Formula  Symmetry  Case  Functional  Remark  Surface energy [J/m2]
Lu17Al6MoO36  P1  (1-10) surface  DFT (r2SCAN)  may be polar  1.63
orthorhombic ZrS5(010) slab  Cmcm  -  r2SCAN+D4  -  0.12
B2 ScRu(310) slab  -  -  DFT (r2SCAN)  -  2.20
orthorhombic Na3Sr2SbO6(010) slab  Fddd  -  DFT (r2SCAN)  -  0.67